Within r2SCAN ΔSCF on HSE06 geometries, a Si atom (bonded to 1 O at 1.62 Å and 3 Si at 2.33 to 2.35 Å; bonded to the added O; 2.8 Å into the Si from the Si/SiO2 interface at the channel's upper face) at interstitial O (charge 0; 3.5 Å into the Si from the Si/SiO2 interface at the channel's upper face) in a stack of HfO2/SiO2 on Si(001) (remark: atoms' shifts narrowly missed their lab check; one small model of the interface; the frozen core made Si's shifts 12% too large in test molecules) is found to have a core-level Si 2p binding-energy shift (relative to the mean line inside the Si without the defect) of 0.81 eV. Ga on As's site next to Mg on Ga's site in zinc-blende GaAs (F-43m) (charge +3, atom: Ga with 3 As at 2.40 to 2.49 Å and 1 Mg at 2.77 Å, 2.7 Å from the defect) was studied in HSE06 ΔSCF on r2SCAN geometries (remark: such values missed their lab check, which had only other elements; one k-point can split like atoms by about 0.3 eV; less sure, as charge may have moved towards the hole), where its core-level Ga 2p binding-energy shift (relative to the perfect crystal) equals 0.68 eV. Within HSE06 ΔSCF on r2SCAN+rVV10 geometries, a surface Hf atom (bonded to 6 O, and to O of the adsorbate; 1.9 Å below the adsorbate-free surface's top heavy atom) beside the adsorbed product of the step O-H* + AlMe2(OiPr) → O-AlMe(OiPr)* + CH4 on hydroxylated monoclinic HfO$_{2}$($\bar{1}$11) slab carrying 2.3 terminal OH groups, 2.3 bridging OH groups and 2.3 H$_{2}$O molecules per square nanometer of surface (coverage 0.76 per nm²) (remark: its lab check passed, but had no case like this; the product may have lower forms; less sure for a transition metal in a compound) is found to have a core-level Hf 4f7/2 binding-energy shift (relative to the substrate's own line) of 0.30 eV. a near-interface V_Si at the polar faces of 4H-SiC under nitrided SiO$_{2}$ (5.8 Å into the 4H-SiC from interface 1, the Si face, (0001), of 4H-SiC against nitrided SiO2, at a site bonded to 4 C) was studied in r²SCAN (remark: one site in one model; the defect moves or rebonds away from this site; includes a wider rearrangement of the stack; the same calculation in HSE06 missed its lab check), where its transition level above valence band of 4H-SiC (+2/+1) equals 0.97 eV and its transition level above valence band of 4H-SiC (+1/0) equals 1.57 eV. Within r²SCAN, hafnium at the coincidence-lattice interface of molybdenum (110) with the nitrogen-terminated (111) face of TiN (one solute atom per 0.98 nm², matched at 14:13 surface cells, rotated by 0.8°, TiN strained by 0.2% and -2.7%) (remark: not checked against measurements; an idealized interface, with no sites tried inside the TiN) is found to have a segregation energy from a substitutional site in bulk Mo (negative if bound) (most stable site) of -1.50 eV. Within r²SCAN, interstitial Pd ($\mathrm{Pd_{i}}$) diffusion in Ti$_{3}$SiC$_{2}$ (titanium silicon carbide) (P6$_{3}$/mmc) is found to have a Bader charge of Pd (in the lowest state) of -1.36 e, a magnetic moment of Pd (in the lowest state) of 0 μB, a relaxation volume (in the lowest state) of 13.7 Å³, a shortest Pd-Si distance (in the lowest state) of 2.30 Å and a shortest Pd-Ti distance (in the lowest state) of 2.51 Å. Within PBEsol on r2SCAN geometries, Hf on Mo's site in Mo2C (Pbcn) (remark: not checked against measurements) is found to have a solution energy (against bulk Hf and bulk Mo) of -0.95 eV. The reaction O-SiMe2(OMe)* + O3 → O-SiMe(OMe)(OOOMe)* (oxidant's insertion; following O-H* + SiMe2(OMe)2 → O-SiMe2(OMe)* + MeOH; the grafted Si is bonded to one O of the surface) on α-cristobalite SiO$_{2}$(101) with single silanols (one OH per surface Si) at 4.9 per nm² (1.63 nm² cell) was studied in ωB97M-V//r2SCAN+rVV10 (remark: not checked against measurements; a lower path may exist; one determinant describes ozone poorly), where its activation barrier (from the adsorbed state) equals 1.39 eV, its transition-state energy (relative to the separated reactants) equals 1.12 eV, its reverse barrier equals 4.40 eV and its overall barrier (largest rise from any state to a later one) equals 1.39 eV. The Si–H complex ($\mathrm{Si_{La}}$–$\mathrm{H_{i}}$) in A-lanthanum oxide (charge -2, C1 symmetry, local vibrational mode: the 2nd highest of 5) was studied in HSE06 at r2SCAN's lattice (remark: the structure may be metastable in r2SCAN), where its harmonic wavenumber equals 906 cm-1. Within DD-RSH-CAM, a Ni atom occupying a Si lattice site in zircon (ZrSiO$_{4}$) (remark: the carriers may be the host's own; a charge may not be stable; this method missed its lab check) is found to have a highest stable charge of 2 e. The band of the bend of OH bonded to Ga and In (mixed with the bend of OH bonded to Ga; the lower in wavenumber of 2 such; one mode per cell) at the reacting site after the step O-AlCl2* + H2O → O-AlCl(OH)* + HCl (earlier: AlCl3 monomer binds at O-H and loses Cl as HCl) on amorphous InGaZnO$_{4}$ surface with 6.9 OH groups per nm² (1.2 nm² cell) was studied in r2SCAN+rVV10 (remark: such values missed their lab check in r2SCAN+rVV10; one small patch, and a learned potential made the glass; noisy force constants; the product may have lower forms), where its harmonic wavenumber equals 878 cm-1 and its harmonic wavenumber with D in place of H equals 642 cm-1. Within HSE06 on r2SCAN+rVV10 geometries, (Mg, Ge) co-doped layered hexagonal GaN with 8.33% Mg and 8.33% Ge on the cation sites, layers held flat (stress-free, one quasi-random Ga40Mg4Ge4N48 cell) (remark: this method missed its lab check) is found to have a computed band gap (counting any defect levels) of 2.48 eV.